Computed values

Task: estimate the HSE result for a V_O-V_O pair in theta-aluminum(III) oxide (charge -1, spin 1/2, on the O site with 3 Al at a mean 1.83 Å and the O site with 3 Al at a mean 1.79 Å, about C1 symmetry, nucleus: Al with 3 O at 1.81 to 1.91 Å, 2.93 Å from the atom with the most spin) (remark: the isotropic part lacks core polarization).
Answer: principal ²⁷Al hyperfine coupling of smallest magnitude 8.08 MHz, intermediate-magnitude principal value of the ²⁷Al hyperfine tensor 10.4 MHz and aluminum-27 A-tensor principal value with the largest magnitude 57.4 MHz

Q: What does HSE give for Li on Al's site next to Si on Al's site in wurtzite AlN (P63mc) (charge 0, spin 1/2, about C1 symmetry, nucleus: Al with 4 N at 1.87 to 1.91 Å, 1.89 Å from the atom with the most spin, the lower in isotropic coupling's size of 2 such) (remark: the isotropic part lacks core polarization)?
A: The principal ²⁷Al hyperfine coupling of smallest magnitude is -24.7 MHz, the intermediate-magnitude principal value of the ²⁷Al hyperfine tensor is -27.1 MHz and the aluminum-27 A-tensor principal value with the largest magnitude is -28.0 MHz.